Simulation summary

crystal & space group & system & theory & remark & ionization energy [eV] \\
\hline
(11-20) La$_2$ZnVO$_6$ surface & R-3 & 8.4 Å film & PBEsol & - & 3.68 \\
W2SnS4Se2 & Cm & sheet, 1 layer & LDA & doubtful & 5.69 \\
(010) AgCdInSe$_3$ surface & Cm & 10.7 Å film & PBEsol & - & 5.46 \\
tetragonal Cs₂PdI₂Cl₄ & I4/mmm & (100) surface, film thickness 4.0 Å & HISS & - & 7.47 \\
(101) LaRhAsF surface & P4/nmm & 3.6 Å film & HSE06 & - & 3.99 \\
bismuth selenobromide & P3m1 & ultrathin sheet, 4 layers & LDA & doubtful & 5.26 \\
Mg$_2$Al$_2$S$_2$Se$_3$ & P-3m1 & ultrathin sheet, 2 layers & rMGGAC & - & 5.21 \\
(100) GeSc$_2$Te$_4$ surface & I-4m2 & 5.9 Å film & HSE06 & - & 5.27 \\